Calculated properties

compound	space group	functional	remark	mixing energy relative to LaAsO4 and SbAsO4 in the I41/a structure [meV atom⁻¹]
LaSbAs2O8	I-4	r²SCAN	doubtful: the cell and its end members may not have kept one structure	10.06